First-principles data

Compound; Space group; Case; Theory; Remark; Result
ZrC; Fm3̄m, #225; Bi_C center; optB86b-vdW on r²SCAN geometries; not checked against measurements; solution energy of Bi relative to bulk Bi and diamond 6.68 eV
PtAl₂; Fm3̄m, #225; Ga_Pt center, chemical potentials bounded by the elemental phases or spontaneous vacancy formation, competing compounds not considered; optB86b-vdW on r²SCAN geometries; not checked against measurements; "Ga impurity formation energy in the Pt-rich limit, referenced to bulk Ga 2.18 eV; Ga impurity formation energy in the Al-rich limit, referenced to bulk Ga -0.47 eV"
NbN; P6̄m2, #187; Pd_N center, chemical potentials bounded by the elemental phases or spontaneous vacancy formation, competing compounds not considered; RPBE on r²SCAN geometries; not checked against measurements; "Pd impurity formation energy in the Nb-rich limit, referenced to bulk Pd 6.43 eV; Pd impurity formation energy in the N-rich limit, referenced to bulk Pd 8.34 eV"
Mo₃Si; Pm3̄n, #223; N bound to the Mo vacancy, N coordinated by 1 Si and 3 Mo, vacancy formation energy included, N from NH₃ releasing H₂, removed Mo referenced to elemental Mo; r²SCAN+rVV10 on rescaled r²SCAN geometries; not checked against measurements; "solution energy E_sol excluding zero-point energy 3.78 eV; zero-point-corrected dissolution energy (zero-point term from r²SCAN) 3.34 eV"
Ti₂N; P4₂/mnm, #136; Nb_Ti center; optB86b-vdW on r²SCAN geometries; not checked against measurements; Nb impurity formation energy, referenced to bulk Nb and bulk Ti 0.68 eV
Ta2AlC; P63/mmc; Mg on Ta's site; r2SCAN; not checked against measurements; Mg impurity formation energy, referenced to bulk Mg and bulk Ta 1.50 eV
interstitial Pt in a-SiN:H with 20 at.% H; -; defect charge +4, EF at mid-gap, mean over cells (lowest-energy site in each); r2SCAN; "not checked against measurements; the glass is a bond-switching model; charge or spin leaves the guest in some cells; the guest binds to a flaw of the glass in some cells"; "solution energy referenced to bulk Pt 9.24 eV; incorporation energy relative to an isolated Pt atom 3.57 eV"
interstitial Rh atom in a-SiOₓ (x = 1.5); -; defect charge +2, EF at mid-gap, mean over cells (lowest-energy site in each); PBEsol on r²SCAN geometries; "not checked against measurements; the glass is a bond-switching model; the glass settled further in some cells; charge or spin leaves the guest in some cells"; "solution energy referenced to bulk Rh 3.77 eV; incorporation energy relative to an isolated Rh atom -2.90 eV"